[r²SCAN] Nb3Mo3Al2 [Pmm2], +1.6% uniaxial strain along [100], other dimensions held: DOS within ~0.2 eV of EF = 0.896 states/eV per atom, total energy per atom referenced to zero strain = 3.790 meV/atom, σ_uniaxial (tensile > 0) = 4.951 GPa
[LDA (VWN)] GaNbSe4 [P2/m]: DOS within ~0.2 eV of EF = 0.363 states/eV per atom
[PBE] MgCu3S4 [P4mm]: DOS within ~0.2 eV of EF = 0.310 states/eV per atom
[PBEsol] ZnTiCo6C2 [P4/mmm] (remark: doubtful): DOS within ~0.2 eV of EF = 0.407 states/eV per atom